Calculated properties

## rhombohedral InTi4Te8 (R3m)
r2SCAN+rVV10 results
electric field gradient V_zz at In: -3.23 ×10²¹ V/m²
EFG asymmetry (In): 0.00
In quadrupolar coupling constant C_Q (absolute value): 60.3 MHz
highest-frequency In NQR line: 10.0 MHz

## hexagonal Pd2ZrAl (P63/mmc)
r2SCAN results
color coordinate L*: 73
CIELAB a* (+ red, − green): -4
yellowness (b*): -6
C*_ab: 7

## rhombohedral PdAu2Sn3 (R-3c)
r2SCAN results
ħω_p: 6.34 eV
rms Fermi velocity ⟨v_F²⟩^(1/2): 10.2 ×10⁵ m/s
λ × ρ_0: 13.2 ×10⁻¹⁶ Ω m²
minimum plasma frequency: 6.06 eV
max. plasma freq.: 6.47 eV
ρλ along the most favorable axis: 13.0 ×10⁻¹⁶ Ω m²

## triclinic Ni2RhSe4 (P-1)
r2SCAN results
net spin moment: 0.0 Bohr magnetons per atom